## Y₄As₃N (#221)
hybrid DFT (HSE06) results
remark: doubtful: the cell and its end members may not have kept one structure
mixing energy relative to YN and YAs in the Fm3̄m structure: 324.0 meV per atom